Calculations on C16H13BrO4 [P-1] with r²SCAN+rVV10 yield an electron density-of-states effective mass of 7.8 m_e, an effective density of states in the conduction band at 300 K of 5.4e+20 per cm³, an energy of the next conduction band above the lowest one of 0.16 eV, a valence-band hole effective mass of 10 m_e, a hole DOS effective mass of 7.5 m_e and an effective valence band density of states (300 K) of 5.1e+20 per cm³.